A 2D slab of ScAgP₂S₆ (space group P3̄1c, #163) (1 layer) was studied in PBE+D3(BJ), where its ionization energy equals 6.1 eV.
the TiGeO₄(1 0 0) surface (space group Cmmm, #65) (9.6 Å film) was studied in HSE06, where its ionization energy equals 8.6 eV.
The (110) surface of HfSnS4 (space group Imma) (5.2 Å film) was studied in HSE06@PBE, where its ionization energy equals 6.7 eV.
the ordered Sn₀.₅Ge₀.₅O₂(0 1 0) surface (space group P2₁/c, #14) (9.3 Å film) was studied in SCAN, where its ionization energy equals 8.6 eV.
the Pb₃CdTe₄(112̄0) surface (space group R3̄m, #166) (6.7 Å film) was studied in PBEsol, where its ionization energy equals 4.7 eV.
the In₅P₂As₂Sb(1 0 0) surface (space group I4̄m2, #119) (6.4 Å film) was studied in PBE, where its ionization energy equals 4.6 eV.
A sheet of PbSe (space group Cmcm) (4 layers) was studied in rev-vdW-DF2, where its ionization energy equals 4.6 eV.
Within PBEsol, the ordered Ge₀.₂₅Si₀.₇₅O₂(0 1 0) surface (space group Immm, #71) (9.0 Å film) is found to have an ionization energy of 7.8 eV.
A sheet of BN (space group P-6m2) (1 layer) was studied in LDA, where its ionization energy equals 6.2 eV.
The (010) surface of InAl3N4 (space group Cm) (8.0 Å film) was studied in HSE03, where its ionization energy equals 6.0 eV.
When SnS2 (P-3m1) is measured, the ionisation energy is 6.44 eV (single crystal, 300 K, slight surface contamination, possible band bending, XPS). Within PBEsol+D3(BJ), a 2D slab of berndtite (SnS₂) (space group P3̄m1, #164) (1 layer) is found to have an ionization energy of 6.7 eV.
As measured, CuI (F-43m) has an ionisation energy of 6 eV (photoemission threshold). Within PBE+D3, a 2D slab of CuI (space group P3m1, #156) (4 layers) is found to have an ionization energy of 4.8 eV.
the theta-Al₂O₃(1 0 0) surface (11.6 Å film) was studied in HSE06, where its ionization energy equals 8.2 eV.
the ordered Sn₀.₅Si₀.₅O₂(1 0 0) surface (space group Pmn2₁, #31) (4.4 Å film) was studied in PBEsol, where its ionization energy equals 6.9 eV.
A 2D slab of ordered GaTe₀.₅Se₀.₅ (space group R3m, #160) (1 layer) was studied in r2SCAN+D3(BJ) (remark: doubtful), where its ionization energy equals 5.3 eV.
Within HSE03, the (110) surface of chalcopyrite CuAlSe2 (space group I-42d) (7.9 Å film) is found to have an ionization energy of 6.0 eV.